First-principles data

At the r2SCANh level, K2SnSeTe [P2_1/m] shows a theoretical smallest direct gap of 1.684 eV.